Calculated properties

FeRh₄PdGa₂ intermetallic (P4/mmm, no. 123); r²SCAN; magnetisation: 0.63 T; spin polarisation at Fermi level: -53 %
ZrNi₆Zn₅ intermetallic (P2/m, no. 10); r²SCAN; elastic constant (C11): 269 GPa; elastic constant (C12): 139 GPa; elastic constant (C13): 77.4 GPa; elastic constant (C22): 221 GPa; elastic constant (C23): 127 GPa; elastic constant (C33): 286 GPa